According to transition-state theory on r²SCAN+rVV10, dichlorobis(cyclopentadienyl)hafnium adsorbed on a full inhibitor layer of acetic acid (bound by AcOH + OH* → C2H3O2* + H2O; 3.4 per nm²), less one molecule per cell, on amorphous SiO2 surface with an OH density of 4.1 nm⁻² (slab cell with a surface area of 1.45 nm²) (remark: not checked against measurements; one patch of a glass that a learned potential made; the slab has a lower form; with estimated vibrations) has an Arrhenius parameter E_a of molecular desorption at 250 °C of 0.84 eV, a log10 of the prefactor of molecular desorption in s⁻¹ at 250 °C of 17.6, a log10 of the rate coefficient for molecular desorption in s⁻¹ at 150 °C of 7.6, a log10 of the rate coefficient for molecular desorption in s⁻¹ at 250 °C of 9.6 and a log10 of the rate coefficient for molecular desorption in s⁻¹ at 350 °C of 10.9.